Calculated properties

RbAu (space group Pm-3m), Cd substituting for Au, 1 in 16
functional: DFT (PBE)
remark: doubtful
total magnetic moment per cell: 0.240 μB
largest single-site spin moment (m_max): 0.027 μB

GaS, neutral Ga-on-S antisite in a sheet, 36-atom cell
functional: DFT (PBEsol)
total magnetic moment per cell: 1 μB
largest single-site spin moment (m_max): 0.104 μB

BN (space group P-6m2), neutral B interstitial, 36-atom cell
functional: rev-vdW-DF2
total magnetic moment per cell: 1 μB
largest single-site spin moment (m_max): 0.251 μB

Bi2O2Se (space group I4/mmm, no. 139), Sb_Se, 1 in 5
functional: WC
remark: doubtful: the moment doesn't fit the electron count, so bands are partly filled on this k-mesh
total magnetic moment per cell: 0.804 μB
largest single-site spin moment (m_max): 0.184 μB

SiGe5N8 (space group Pm, no. 6), Ga_Ge (site 5 of 5), 1 in 10
functional: revPBE
remark: doubtful
total magnetic moment per cell: 0.174 μB
largest single-site spin moment (m_max): 0.033 μB

AgBiMo2O8 (space group I-4), neutral Cu interstitial, 24-atom cell
functional: DFT (PBEsol)
remark: doubtful
total magnetic moment per cell: 0.992 μB

Ba2Sn (space group Pnma), Cd substituting for Sn, 1 in 8
functional: DFT (PBE)
total magnetic moment per cell: 0.000 μB
largest single-site spin moment (m_max): 0.000 μB

alpha-quartz SiO2 (space group P3221), N substituting for O, 5.56% N
functional: DFT-LDA
total magnetic moment per cell: 1 μB
largest single-site spin moment (m_max): 0.862 μB